Computed values

β-Si3N4(0001) with 6.0 NH2/nm² and 6.0 NH/nm², band of the free N-H stretch of hydrogen-bonded NH2 bonded to Si (the lower in wavenumber of 2 such; one mode per cell) at the reacting site after the step N-HfCl(NH2)2* + NH3 → N-Hf(NH2)3* + HCl (earlier: HfCl4 binds at N-H and loses Cl as HCl, then NH3 replaces the grafted group's Cl with NH2, releasing HCl (twice)), slab model with a cell area of 1.5 nm² / r²SCAN+rVV10 (remark: such values missed their lab check in r2SCAN+rVV10; the product may have lower forms; rough for a hydrogen-bonded group) / fundamental frequency in the Morse oscillator model: 3363 cm^-1
hydroxylated (101) face of α-cristobalite SiO2 with 4.9 OH nm⁻² present as single silanols, band of the O-H stretch of weakly hydrogen-bonded OH bonded to Si (the lower in wavenumber of 2 such; 4 modes per cell) at the reacting site before the step O-H* + RuCpEt(CO)2 → O-Ru(C5H5)(CO)2* + C2H6, slab model with a cell area of 1.6 nm² / r²SCAN+rVV10 (remark: such values missed their lab check in r2SCAN+rVV10; rough for a hydrogen-bonded group) / fundamental frequency in the Morse oscillator model: 3498 cm^-1